Calculated properties

crystal & space group & system & theory & remark & result \\
\hline
gaseous RhCl(PF3) & - & name: chloro(trifluorophosphine)rhodium & r2SCAN-D4//ωB97X-D3(BJ) & a ground state's spin is unsure & E(singlet) − E(triplet) 0.15 eV \\
amorphous mixed oxide of indium, gallium and zinc in the atomic proportions 4:2:3 & - & Zn atom (bonded to 4 O; 3.58 Å from the defect) at an O vacancy (charge 0; the missing O was bonded to 2 In and 2 Zn; nearest metals In at 2.1 Å, Zn at 2.1 Å, Zn at 2.6 Å, In at 3.2 Å and In at 3.5 Å) & HSE06 on r2SCAN geometries & such values missed their lab check; a learned potential made the glass; it may ionize in a larger cell; includes a lasting rearrangement of the glass & ⁶⁷Zn C_Q -15.2 MHz \\
otherwise H-covered Si0.5Ge0.5(001)-2×1, strained to the lattice of Si (−2.0%) & - & reaction SiH2Cl2(g) → SiH2Cl* + Cl* (dissociative adsorption) at the two atoms of one dimer (bare Ge and bare Ge), 2.36 nm² cell & HSE06-D3(BJ)//r2SCAN+rVV10 with a ωB97M-V cluster correction & not checked against measurements; one random arrangement of the alloy & adsorption energy prior to reaction, negative for binding -0.58 eV; E(product) − E(separated reactants) -1.68 eV \\
one Mn atom on free-standing monolayer graphene with a single-hexagon pore of six missing atoms & - & - & r2SCAN+rVV10 & this method missed its lab check & binding energy at the most stable site, relative to the free atom (positive = bound) 6.20 eV; most favourable site energy per Mn atom relative to bulk Mn -2.74 eV; energy of the most strongly bound site measured from the adatom state on the pristine sheet -5.79 eV \\
a-SiO$_{2}$ with OH:Si = 1:6 (Si$_{36}$O$_{75}$H$_{6}$ cell) & - & reaction Si-OH + NH3 → Si-NH2 + H2O of one molecule with one Si-OH bond, attack at Si in 4-fold O coordination, leaving O attached to 1 H and 1 Si with a bond angle of 131°, at one 1.61 Å bond selected for a low-energy TS & r2SCAN+rVV10 & the glass is a bond-switching model; other bonds change too; the highest of 2 saddles & ZPE correction to the TS energy (relative to the gas-phase molecule and the empty glass) 0.05 eV \\
amorphous mixed oxide of indium, gallium and zinc in the atomic proportions 3:1:2 & - & H atom (neighbours Zn at 1.84 Å (which has 4 O), In at 2.31 Å (5 O); nearest O at 2.17 and 2.40 Å) with the most spin in its sphere at interstitial H (charge 0; as H on metal; nearest metals Zn at 1.8 Å, In at 2.3 Å, In at 2.8 Å, Zn at 3.0 Å and Ga at 3.1 Å) & LAK on r2SCAN geometries & a learned potential made the glass; the structure isn't a minimum in HSE06; this form is never the stable one in HSE06 & s-orbital spin population in the atom's PAW sphere 0.265 electrons \\
Pca2_1 Hf$_{0.5}$Zr$_{0.5}$O$_{2}$:(La,Ti) with 6.25% La and 3.12% Ti on the cation sublattice and 1.56% charge-compensating V_O on the O sublattice & - & zero pressure, single Zr$_{15}$Hf$_{14}$La$_{2}$TiO$_{63}$ SQS realization, uniform (no nucleation or domain walls) switching through the tetragonal phase & r2SCAN+rVV10 & not checked against measurements & barrier height for polarization switching 34.1 meV per formula unit; relative energy of the reversed state (initial state = 0, dopants not redistributed) 9.6 meV per formula unit; ½ΔP on switching, c-axis component 47.3 μC/cm2 \\
Be-substituted InP (F-43m, 1.56% Be occupancy on the In site, 3.1×10²⁰ cm⁻³) & - & periodically arranged neutral dopants, cell fixed to the undoped r2SCAN+rVV10 one & DFT-r2SCAN & the same calculation in HSE06 missed its lab check & spin-orbit correction to the optical mass of the rigid-band host at equal hole concentration 14 % \\
clean Cu(100) single-crystal surface & - & ordered monolayer of the amine C8H19N (R-NH2 → RNH2*, R = octyl) & optB88-vdW on rev-vdW-DF2 geometries & not checked against measurements; a small difference, which magnifies errors; at one density or more, not every molecule is bonded to the surface & incremental reaction energy per added molecule (3.94 → 4.51 nm⁻², negative if exothermic) -1.1 eV; incremental reaction energy per added molecule (4.51 → 5.26 nm⁻², negative if exothermic) -1.2 eV \\
α-Al$_{2}$O$_{3}$ & R$\bar{3}$c & P$_{\mathrm{O}}$ center, spin magnetic moments of 1 and 0 μB in charge states 0 and -1, respectively & DFT-HSE06 & - & configuration-coordinate difference ΔQ between the q = 0 and q = -1 equilibrium geometries 1.23 amu^½ Å; maximum atomic displacement between charge states 0 and -1 0.12 Å \\
aqueous cleavage of the Si-C bond of Si(OH)3-C2H5 (a cluster model of a low-k film, as made or after a plasma) by HF & - & 3 further explicit waters, etchant at 1 mol/L, an alternative to the lowest path found, dissociative path & r2SCAN-D4/SMD//B3LYP-D4 & this method missed its lab check; a structure keeps a stray imaginary mode & ΔG‡ at 25 °C (maximum rise in G from the reactants or any prior minimum) 151.0 kJ/mol \\
Si$_{44}$N$_{62}$H$_{26}$ model of a-SiN:H with 20% hydrogen content & - & one H2 molecule, at the transition state in the bottleneck of one simulation cell, within a ring of 8 Si and 8 N, centered 1.86 Å from the nearest atom of the unperturbed glass, shortest contact H···N 1.91 Å & r2SCAN+rVV10 & the glass is a bond-switching model & sum of the net Bader charges of the molecule's atoms -0.04 e; bond length r of the molecule 0.743 Å; max. glass-atom displacement 0.41 Å; ΔE$_{strain}$ of the amorphous host 0.26 eV \\
incoming N atom adsorbed on Ru(0001) with 5.9 NH per nm² already on the surface & - & simulation cell of 1.02 nm² in the surface plane & optB88-vdW//rev-vdW-DF2 & the same calculation in rev-vdW-DF2 missed its lab check on clean surfaces & formation energy referenced to gas-phase NH$_{3}$ and H$_{2}$ 0.08 eV; adsorption energy penalty vs. the clean surface (positive = weaker binding) 0.46 eV \\
alpha-quartz SiO2 & P3221 & B on Si's site next to F on O's site, charge -1, spin 1/2, about C1 symmetry, nucleus: B with 3 O at 1.43 to 1.44 Å and 1 F at 1.48 Å, part of the defect, 3.45 Å from the atom with the most spin & DFT-HSE06 & this charge is never the stable one & C$_{Q}$(¹¹B) 1.26 MHz; η 0.31; net spin within the atom's Voronoi cell 0.006 electrons; s-orbital spin population in the atom's PAW sphere 0.001 electrons; p contribution to the site's PAW-sphere spin magnetisation 0.004 electrons \\
HfN & Fm-3m & Ag migration by the vacancy mechanism, on Hf's site, paired with a vacancy of Hf & PBEsol on r2SCAN geometries & the same calculation in r2SCAN missed its lab check & activation energy for diffusion with a frozen-in vacancy concentration 3.65 eV \\
lutetium-doped wurtzite AlN (33.3% of cation sites) & - & 0 GPa, one Al$_{32}$Lu$_{16}$N$_{48}$ quasirandom supercell, lowest of the unconstrained ferroelectric switching paths found, 48 formula units & DFT-PBEsol & not checked against measurements & barrier height for polarization switching 50.4 meV per formula unit \\
single gas-phase pair of neutral Cu and Se atoms & - & lowest state found, E$_{int}$/V$_{nn}$, with V$_{nn}$ the nuclear repulsion energy & scalar-relativistic r2SCAN & not checked against measurements & screening function at r = 1.2 Å 0.00302; screening function at r = 1.3 Å 0.00194; screening function at r = 1.4 Å 0.00118; screening function at r = 1.5 Å 0.000635; screening function at r = 1.6 Å 0.000251; screening function at r = 1.8 Å -0.000200 \\
HF adsorption complex on clean Mo(110) & - & adsorbed without dissociation, 0.89/nm² & RPBE & the same calculation in r2SCAN+rVV10 missed its lab check; at best metastable, as a reacted form is lower in r2SCAN+rVV10 & adsorption energy, negative when adsorption is favourable -0.11 eV \\
wurtzite AlN with Zn on 8.33% of the cation sites and Ti on 8.33% of the cation sites & - & (0001) film at 0% biaxial strain, one quasi-random Al40Zn4Ti4N48 cell, single domain & r2SCAN+rVV10 & not checked against measurements & elastic stiffness coefficient c11 (Voigt notation) 373 GPa; elastic stiffness coefficient c12 (Voigt notation) 145 GPa; elastic stiffness coefficient c13 (Voigt notation) 116 GPa; elastic stiffness coefficient c33 (Voigt notation) 331 GPa; elastic stiffness coefficient c44 (Voigt notation) 110 GPa \\
amorphous mixed oxide of indium, gallium and zinc in the atomic proportions 10:1:1 & - & O atom (bonded to 3 In and 1 Ga; 3.68 Å from the defect) at interstitial H (charge -1; as H on metal; nearest metals In at 1.9 Å, In at 2.3 Å, In at 2.9 Å, Ga at 3.1 Å and Ga at 3.4 Å) & DFT-r2SCAN & not checked against measurements; a learned potential made the glass; usually not the lowest form at this charge; without the cell's charged background, about 0.2 eV higher per unit of positive charge; with the core hole its sign may differ & initial-state oxygen 1s core-electron binding energy minus its mean value in the film without defects 0.41 eV; initial-state O 1s core-level binding energy shift relative to the same atom in the defect-free structure 0.02 eV \\
diamond-cubic Ge & Fd-3m & Br migration by the interstitial mechanism, path: the lowest for long-range travel, charge +1 & DD-r2SCAN & - & migration energy barrier 1.55 eV \\
fluorinated (111) surface of cubic bixbyite Y$_{2}$O$_{3}$, 3.1 F atoms/nm² & - & reaction Y* + 3 F* + 3 Sn(acac)2(g) → Y vacancy + Y(acac)3(g) + 3 SnF(acac)(g) at a top Y atom (originally bonded to 3 O and 3 F), lateral cell area of 1.94 nm² & r2SCAN+rVV10 & this method missed its lab check on which materials etch & overall reaction energy, normalized per atom removed 6.68 eV \\
Si(100)-(2×1) with H-Si-Si-H surface dimers (one H per dimer atom) & - & reaction Si-H* + GeH4 → Si-GeH3* + H2, lateral cell area: 1.18 nm² & HSE06-D3(BJ)//r2SCAN+rVV10 & not checked against measurements & reaction energy (from the separated reactants to the separated products, with the product in its lowest form found) -0.40 eV \\
polar orthorhombic (Pca21) Hf0.5Zr0.5O2 with Sb on 18.8% of the cation sites and compensating vacancies on 4.69% of the O sites & - & stress-free, one quasi-random Hf13Zr13Sb6O61 cell, single domain, axis 1 the long one and 3 along the polarization as counted from fluorite & DFT (LDA) & not checked against measurements; uncertain, as one strain is very soft & piezoelectric coefficient d$_{33}$ -1.8 pm/V; piezoelectric coefficient d$_{31}$ -2.5 pm/V; piezoelectric coefficient d$_{32}$ -2.6 pm/V; piezoelectric coefficient d$_{15}$ -4.4 pm/V; piezoelectric coefficient d$_{24}$ 6.2 pm/V \\